DFT results

pristine RuAl (110) facet, surface Ru atom (bonded to 6 Al and 4 Ru, and to 2 C of the adsorbate; 0.2 Å above the adsorbate-free surface's top heavy atom) beside intact adsorbed C2H4, coverage = 1.00/nm2 | RPBE ΔSCF on r2SCAN+rVV10 geometries (remark: its lab check passed, but had no case like this) | XPS chemical shift of Ru 3d5/2 from the substrate component: 0.34 eV